Simulation summary

Compound	Case	Method	Result
monolayer WS2 with an adsorbed Zn_6 cluster	lowest-energy non-flat-lying structure	r²SCAN+rVV10	shortest Zn-Zn distance in the cluster 2.53 Å; shortest bond length to surface S 2.94 Å; overall charge state of the cluster from Bader charge analysis 0.38 e; cluster net spin magnetic moment from Hirshfeld analysis 0.0 Bohr magnetons; adhesion energy relative to the free cluster frozen in its supported geometry (positive = bound) 1.10 eV
Zn_2 cluster on the clean TiN(100) surface	minimum-energy surface-parallel geometry	r²SCAN+rVV10	shortest Zn-Zn distance in the cluster 2.65 Å; shortest bond length to surface N 2.23 Å; overall charge state of the cluster from Bader charge analysis -0.19 e; cluster net spin magnetic moment from Hirshfeld analysis 0.0 Bohr magnetons; adhesion energy relative to the free cluster frozen in its supported geometry (positive = bound) 1.21 eV